NiAl [Pm-3m], free-standing 0.72 nm thick (100) film, 5 atomic layers, both faces Al-terminated, with 6.1 H atoms/nm² adsorbed in an ordered layer on the top face / RPBE on rescaled r2SCAN geometries (remark: this method missed its lab check on elements' work functions) / (Φ_top + Φ_bottom)/2: 4.36 eV
the reaction CH* → C* + H* on Ni/Si-terminated NiSi(111) precovered with 7.8 Si per nm², 1.16 nm² cell / r2SCAN+rVV10//rev-vdW-DF2 (remark: the same calculation in rev-vdW-DF2 missed its lab check on clean surfaces' barriers; the surface itself rearranges) / transition-state energy relative to the adsorbed reactant: 2.02 eV / Ea,rev (from separately adsorbed products): 1.56 eV
gaseous MoO2(OH)2, name: dihydroxodioxomolybdenum / ωB97X-D3(BJ) / length of the shortest bond between central Mo and ligand O: 1.670 Å / max. central atom-ligand distance d(Mo-O): 1.873 Å / minimum bond angle θ(O–Mo–O): 109 deg / max. bond angle O-Mo-O: 110 deg
gaseous EtCOOH, name: propionic acid / ωB97X-D3(BJ) / zero-point energy EZP: 2.485 eV
hydroxylated (-111) surface of monoclinic ZrO2, with 4.5 bridging OH groups per nm², reaction [C2H3O2]* + Hf(NMe2)4 → NMe2* + [C2H3O2]Hf(NMe2)3* (Hf(NMe2)4 = tetrakis(dimethylamido)hafnium) at a full inhibitor layer of acetic acid (bound by AcOH + OH* → C2H3O2* + H2O; 4.5 per nm²), less one molecule per cell,, supercell area 1.33 nm², p_gas = 10 Pa / transition-state theory on HSE06-D3(BJ)//r2SCAN+rVV10 (remark: not checked against measurements; an unconfirmed saddle; with estimated vibrations) / log10 of the surface reaction rate constant relative to the adsorbed state, k in s⁻¹, T = 250 °C: 1.5
the reaction CH3NC(CH3)(O)NCH3* → CH3NC(CH3)O* + CH3N* on Ru(0001) / RPBE//rev-vdW-DF2 (remark: not checked against measurements) / reaction energy E_rxn, non-interacting separate adsorbates: -1.85 eV
hydroxylated α-cristobalite SiO2(101) surface with a single-silanol density of 4.9 OH/nm², etch step (*NH)(*O)2SiF + HCl(g) → (*O)2SiClF···*NH2 (HCl adding across the Si-N back bond; NH in place of one of the site's O neighbours), 1.63 nm² supercell / RPBE//r2SCAN+rVV10 (remark: r2SCAN+rVV10 missed its lab check on barriers) / barrier height measured from the adsorbed state: 0.76 eV / ETS − E_separated reactants: 0.72 eV / reverse activation energy: 0.09 eV
gaseous TiF2(NH3), name: amminedifluorotitanium / ωB97X-D3(BJ) / net Hirshfeld charge on the Ti atom: 0.38 e / per-atom F Hirshfeld charge: -0.34 e / Hirshfeld charge on the NH3 ligand: 0.30 e / Hirshfeld spin population on the Ti atom: 1.92 / Hirshfeld ρs per F atom: 0.01 / Hirshfeld spin on the ammonia ligand: 0.07
Mo [Im-3m], Sn on Mo's site / RPBE + defect scattering theory / dρ_0/dc (c → 0): 6.50 μΩ cm per at.%
monoclinic gallium oxide, C–Si defect pair (C_O–Si_Ga), lowest-energy structure taken separately for each charge / r2SCAN (remark: the pair may not be bound; not checked against measurements) / relaxation volume in charge state +1 with the Fermi level at the valence band maximum: 0.3 Å^3 / relaxation volume for q = +1, EF at the CBM: 7.5 Å^3 / dΔE_f/dε for (001) in-plane biaxial strain (positive in tension), q = +1, εF = 0 at the VBM: -173 meV/% / strain derivative of the defect formation energy under uniaxial tension along [100], charge state +1, Fermi level at the VBM: -83 meV/%
e + TiCl2(OH)2 → OH + TiCl2(OH)+ + 2e (dissociative ionization, gas phase) / r2SCAN-D4//ωB97X-D3(BJ) (remark: not checked against measurements) / minimum energy thermochemically required for the reaction at 0 K: 12.80 eV
Ge2Ni2Y [I4/mmm], (111) surface orientation, in-plane transport direction orthogonal to [1-10], no grain boundaries, purely diffuse surface scattering / r2SCAN + a Boltzmann size-effect model (remark: not checked against measurements; its bulk resistivity comes from a calculation that missed its lab check) / film resistivity ρ at t = 5 nm, T = 295 K: 24.7 μΩ-cm / film resistivity ρ at t = 10 nm, T = 295 K: 20.4 μΩ-cm / film resistivity ρ at t = 20 nm, T = 295 K: 18.3 μΩ-cm
ZrNiAl-type LaPtSn, relaxed using the r2SCAN functional / LAK + Boltzmann transport with a constant mean free path (remark: not checked against measurements) / orbital contribution to the transverse MR ratio (3-axis avg., B·λ = 100 T·nm): 1.2 % / orbital contribution to the transverse MR ratio (3-axis avg., B·λ = 1000 T·nm): 52 % / three-axis-averaged longitudinal orbital magnetoresistance at Bλ = 100 T·nm: 0.29 % / three-axis-averaged longitudinal orbital magnetoresistance at Bλ = 1000 T·nm: 6.7 %
gas-phase ion-pair formation e⁻ + SiH3(CH2tBu) → SiH2(CH2tBu)⁺ + H⁻ + e⁻ / CCSD(T)//ωB97X-D3(BJ) (remark: not checked against measurements) / minimum energy thermochemically required for the reaction at 0 K: 9.97 eV
bare W(110) surface, reaction [C4H7O]* + Mo(NtBu)2(NMe2)2 → NMe2* + [C4H7O]Mo(NtBu)2(NMe2)* (Mo(NtBu)2(NMe2)2 = bis(tert-butylimido)bis(dimethylamido)molybdenum) at a full inhibitor layer of butanal (bound by butanal → C4H7O* + ½ H2; 4.0 per nm²), less one molecule per cell,, surface cell area 1.48 nm² / optB88-vdW//r2SCAN+rVV10 (remark: not checked against measurements) / ΔEr for forming the adsorbed products from the non-interacting reactants: -0.44 eV
Rh5Si3 [Pbam], r2SCAN-optimized geometry with lattice parameters c < a < b / r2SCAN+SOC + Boltzmann transport with a constant mean free path (remark: not checked against measurements) / orbital contribution to the transverse MR ratio (3-axis avg., B·λ = 100 T·nm): 2.5 % / orbital contribution to the transverse MR ratio (3-axis avg., B·λ = 1000 T·nm): 67 % / three-axis-averaged longitudinal orbital magnetoresistance at Bλ = 100 T·nm: 0.98 % / three-axis-averaged longitudinal orbital magnetoresistance at Bλ = 1000 T·nm: 20 %
SiCl(CH3)3* → Si(CH3)3* + Cl* on Ir(111) / RPBE//rev-vdW-DF2 / transition-state energy referenced to the vapor-phase reactant: 1.46 eV
α-alumina, N–Si defect pair (N_O–Si_Al), charge 0, atom: N with 1 Si at 1.72 Å and 3 Al at 1.86 to 1.96 Å, part of the defect / r2SCAN / ground-state q_Bader(N): -2.30 e
aminated monoclinic HfO2(001), with 3.8 bridging NH2 and 3.8 bridging OH per nm², band of the O-H stretch of hydrogen-bonded OH bonded to two Hf (4 modes per cell), 1.1 nm² surface cell / r2SCAN+rVV10 / average length of the stretching bonds: 0.997 Å / interatomic force constant along the bond axis, from the Cartesian Hessian: 33.3 eV/Å² / H-bond contact distance between H and O: 1.70 Å
ordered Hf0.5Zr0.5O2 [Pc], N–Si defect pair (N_O–Si_Hf), chemically ordered alloy, most stable configuration at every charge state / DD-r2SCAN (remark: not checked against measurements) / lowest principal elastic dipole moment at charge -1 and EF = Ev (positive sign: defect expands the lattice): 8.6 eV / middle eigenvalue of the elastic dipole tensor, charge state -1, EF at the valence band maximum (positive for lattice expansion): 10.6 eV / largest principal value of the elastic dipole tensor in charge state -1 with the Fermi level at the VBM (positive for lattice expansion): 15.8 eV
In-Ga-Zn oxide (amorphous, 1:1:2 metal atomic ratio), O atom (bonded to 1 In and 3 Zn; 3.58 Å from the defect) at interstitial H (charge -1; as H on metal; nearest metals Zn at 1.7 Å, In at 1.9 Å, Zn at 2.3 Å, Zn at 2.9 Å and Ga at 3.1 Å) / r2SCAN (remark: such values missed their lab check; a learned potential made the glass; usually not the lowest form at this charge; includes a lasting rearrangement of the glass) / oxygen-17 quadrupolar coupling C_Q: 0.94 MHz / asymmetry ηQ of the quadrupole coupling tensor: 0.20
isolated neutral N–Ne atom pair, energies in the center-of-mass system, collision at zero impact parameter, lowest state found / scalar-relativistic Hartree-Fock (remark: not checked against measurements) / apsis of the collision at 1000 eV: 0.2643 Å / apsis of the collision at 3000 eV: 0.1447 Å
3C-SiC [F-43m], Be on C's site, charge +4, Be relaxed off the site, like an interstitial beside a vacancy, no free-carrier scattering / HSE06 (partly with r2SCAN force constants) + T-matrix and Boltzmann transport (remark: the same calculation in r2SCAN missed its lab check on dopants that give free carriers; the defect's scattering is probably a little low; may not be converged in the phonon mesh; from a small supercell, whose images affect the defect strongly) / κL at 300 K with 1 × 10¹⁷ defects/cm³: 539 W m-1 K-1 / κL at 300 K with 1 × 10¹⁸ defects/cm³: 522 W m-1 K-1 / lattice thermal conductivity κl (300 K, 1e19 defects/cm³): 423 W m-1 K-1 / κL at 300 K with 1 × 10²⁰ defects/cm³: 232 W m-1 K-1 / κph (T = 300 K, n_def = 1 × 10²¹ cm⁻³): 101 W m-1 K-1
amorphous indium-gallium oxide (2:1 In:Ga), O atom (bonded to 1 In and 2 Ga; 2.71 Å from the defect) at interstitial H (charge -1; as H on metal; nearest metals Ga at 1.8 Å, In at 1.8 Å, In at 2.9 Å, Ga at 3.0 Å and Ga at 3.3 Å) / r2SCAN (remark: not checked against measurements; a learned potential made the glass; usually not the lowest form at this charge; without the cell's charged background, about 0.2 eV higher per unit of positive charge; with the core hole its sign may differ) / initial-state contribution to the O 1s binding energy shift from the average over O atoms in the defect-free film: -0.20 eV / defect-induced initial-state shift in the O 1s binding energy of the same atom: -0.27 eV